Simulation summary

[transition-state theory on r²SCAN+rVV10 with PBEsol's prefactor] Si_1 on Mo(100) (remark: this method missed its lab check on barriers; the slab's magnetism may be an artefact): site-to-site jump frequency per path along the second-easiest direction at 25 °C = 2.2e-21 s⁻¹, site-to-site jump frequency per path along the second-easiest direction at 100 °C = 1.3e-14 s⁻¹, site-to-site jump frequency per path along the second-easiest direction at 250 °C = 6.4e-07 s⁻¹, site-to-site jump frequency per path along the second-easiest direction at 400 °C = 0.012 s⁻¹
[transition-state theory on r²SCAN+rVV10] single Mg atom adsorbed on clean InAs(110) (remark: this method missed its lab check on barriers; the adatom is metastable, as it's lower once it enters or rearranges the surface): site-to-site jump frequency per path along the second-easiest direction at 25 °C = 6e-08 s⁻¹, site-to-site jump frequency per path along the second-easiest direction at 100 °C = 0.00067 s⁻¹, site-to-site jump frequency per path along the second-easiest direction at 250 °C = 28 s⁻¹, site-to-site jump frequency per path along the second-easiest direction at 400 °C = 10000 s⁻¹
[transition-state theory on rev-vdW-DF2 with r²SCAN+rVV10's prefactor] a single V adatom on bare AlN(10-10) (remark: the same calculation in r2SCAN+rVV10 missed its lab check on barriers; assumes that the spin changes freely along the path): site-to-site jump frequency per path along the second-easiest direction at 25 °C = 6.5e-23 s⁻¹, site-to-site jump frequency per path along the second-easiest direction at 100 °C = 8.6e-16 s⁻¹, site-to-site jump frequency per path along the second-easiest direction at 250 °C = 1.1e-07 s⁻¹, site-to-site jump frequency per path along the second-easiest direction at 400 °C = 0.0036 s⁻¹
[transition-state theory on HSE06//r²SCAN+rVV10 with r²SCAN+rVV10's prefactor] Ge₁ on the siloxane-bridged α-quartz SiO2(0001) surface (remark: the same calculation in r2SCAN+rVV10 missed its lab check on barriers; the prefactor is assumed, and may be tenfold off): site-to-site jump frequency per path along the second-easiest direction at 25 °C = 2.6e+10 s⁻¹, site-to-site jump frequency per path along the second-easiest direction at 100 °C = 6.6e+10 s⁻¹
[transition-state theory on rev-vdW-DF2 with r²SCAN+rVV10's prefactor] a single H adatom on bare anatase TiO2(101) (remark: the same calculation in r2SCAN+rVV10 missed its lab check on barriers): site-to-site jump frequency per path along the second-easiest direction at 25 °C = 6.5e-06 s⁻¹, site-to-site jump frequency per path along the second-easiest direction at 100 °C = 0.030 s⁻¹, site-to-site jump frequency per path along the second-easiest direction at 250 °C = 450 s⁻¹, site-to-site jump frequency per path along the second-easiest direction at 400 °C = 95000 s⁻¹
[transition-state theory on rev-vdW-DF2 with r²SCAN+rVV10's prefactor] single Sb atom adsorbed on clean NiAl(110) (remark: the same calculation in r2SCAN+rVV10 missed its lab check on barriers): site-to-site jump frequency per path along the second-easiest direction at 25 °C = 510 s⁻¹, site-to-site jump frequency per path along the second-easiest direction at 100 °C = 42000 s⁻¹, site-to-site jump frequency per path along the second-easiest direction at 250 °C = 6.5e+06 s⁻¹, site-to-site jump frequency per path along the second-easiest direction at 400 °C = 1.1e+08 s⁻¹
[transition-state theory on PBEsol with r²SCAN+rVV10's prefactor] Co_1 on Ag(110) (remark: the same calculation in r2SCAN+rVV10 missed its lab check on barriers; the adatom is metastable, as it's lower once it enters or rearranges the surface): site-to-site jump frequency per path along the second-easiest direction at 25 °C = 3e-13 s⁻¹, site-to-site jump frequency per path along the second-easiest direction at 100 °C = 3.3e-08 s⁻¹, site-to-site jump frequency per path along the second-easiest direction at 250 °C = 0.018 s⁻¹, site-to-site jump frequency per path along the second-easiest direction at 400 °C = 28 s⁻¹
[transition-state theory on HSE06//r²SCAN+rVV10 with r²SCAN+rVV10's prefactor] a single Bi adatom on bare InP(110) (remark: the same calculation in r2SCAN+rVV10 missed its lab check on barriers): site-to-site jump frequency per path along the second-easiest direction at 25 °C = 3.2e-05 s⁻¹, site-to-site jump frequency per path along the second-easiest direction at 100 °C = 0.080 s⁻¹, site-to-site jump frequency per path along the second-easiest direction at 250 °C = 580 s⁻¹, site-to-site jump frequency per path along the second-easiest direction at 400 °C = 81000 s⁻¹